Cd1 Hg1 S4 Zn2 (R3m, #160), uniaxial [11-20] strain of -4.5%, laterally clamped by LDA -> theoretical band gap E<sub>g</sub> 0.45 eV
roquesite (CuInS<sub>2</sub>) by HSE06 -> theoretical band gap E<sub>g</sub> 1.20 eV; vs measured: band gap 1.53 eV (chalcopyrite)
rock-salt ZnO by PBEsol -> theoretical band gap E<sub>g</sub> 0.87 eV; vs measured: ZnO (phase not stated): band gap 3.4 eV (Zn-excess phosphor)
Al1 Au1 S2 (Pccm, #49) by evGW@r2SCAN -> theoretical band gap E<sub>g</sub> 2.29 eV
Hf3 Pt1 Se8 (P-3m1, #164), (0001) in-plane biaxial strain of -0.8% by HSE06+D3(BJ) -> theoretical band gap E<sub>g</sub> 0.33 eV
Hg3 K1 Na2 P1 Sb1 (R3m, #160), at the lattice parameters of KNa<sub>2</sub>Au<sub>3</sub>SbP by HSE06 -> theoretical band gap E<sub>g</sub> 0.00 eV
Hf1 Se8 Sn2 Zr1 (I-4m2, #119) by HSE06 -> theoretical band gap E<sub>g</sub> 0.80 eV
AlB3As4 (R3m) by GFN1-xTB (tight binding) -> theoretical band gap E<sub>g</sub> 0.00 eV
VSn3 (I4/mmm) by LDA -> theoretical band gap E<sub>g</sub> 0.00 eV
ScInS3 (P21/m), -0.75% uniaxial strain along [010] by HSE06+D3 -> theoretical band gap E<sub>g</sub> 2.81 eV
Au3 Zr1 (I4/mmm, #139) by HSE06 -> theoretical band gap E<sub>g</sub> 0.00 eV
Al1 B2 Ga1 P4 (Amm2, #38) by HISS+SOC -> theoretical band gap E<sub>g</sub> 1.71 eV
Ba2SnO4 (P21/m), at 4 GPa by HSE06 -> theoretical band gap E<sub>g</sub> 4.58 eV
Au4 Br3 Cl1 Se4 (P1, #1) by r2SCAN -> theoretical band gap E<sub>g</sub> 0.65 eV
zinc-blende ZnSe (F-43m), +0.5% uniaxial strain along [110] by PBEsol -> theoretical band gap E<sub>g</sub> 1.21 eV; vs measured: unstrained ZnSe (zincblende, F-43m): band gap 2.82 eV (0 K)
Mn1 Sb2 (I4/mcm, #140) by HSEsol -> theoretical band gap E<sub>g</sub> 0.00 eV